| Crystal | Symmetry | Case | Theory | Remark | Substitution energy E_sub [eV] |
|---|---|---|---|---|---|
| Ca5 Ir3 O12 | P6̄2m | lead incorporated on the iridium sublattice (Pb_Ir), 1 of 6 replaced | LDA | doubtful: it includes the strain energy of another functional's geometry | 0.67 |